DFT results

| Compound | Symmetry | Case | Method | Remark | Result |
|---|---|---|---|---|---|
| α-quartz silica | No. 154 | interstitial O (O_i), M_tot = 1 μ_B at q = -1, M_tot = 0 μ_B at q = -2, metastable state at q = -1 | HSE | such energies were too low in their lab check | Eem for electron capture at q = -1 (vertical, if radiative) 1.14 eV; vertical optical ionization energy, electron to the conduction band, initial charge state -2 5.29 eV; vertical emission energy for radiative hole capture at charge state -2 2.54 eV; vertical optical ionization energy, hole to the valence band, initial charge state -1 6.68 eV |
| bis(N,N'-diisopropylacetamidinato)cobalt adsorbed on hydroxylated α-Al2O3(0001), with 15.3 bridging OH per nm² | - | coverage 0.73 × 10¹⁴ cm⁻², molecular state | rev-vdW-DF2//r²SCAN+rVV10 | not checked against measurements | adsorbate binding energy Eb (more negative = stronger binding) -1.07 eV |
| dissociative attachment of a free electron to OsF4 (gas phase, products OsF3⁻ and F) | - | - | CCSD(T)//ωB97X-D3(BJ) | not checked against measurements; a ground state's spin is unsure | minimum energy thermochemically required for the reaction at 0 K 1.56 eV |
| a-InGaZnO4 obtained at a quenching rate of 3 K ps⁻¹ | - | O atom (bonded to 1 Ga and 2 Zn; 3.08 Å from the defect) at an O vacancy (charge 0; the missing O was bonded to 1 In, 1 Ga and 2 Zn; nearest metals Ga at 1.7 Å, Zn at 1.7 Å, In at 2.6 Å, Zn at 2.8 Å and Ga at 3.7 Å) | r²SCAN | not checked against measurements; a learned potential made the glass; with the core hole its sign may differ | initial-state chemical shift of the O 1s binding energy from its mean in the defect-free film -0.19 eV; initial-state ΔBE(O 1s) vs. the same atom without the defect 0.25 eV |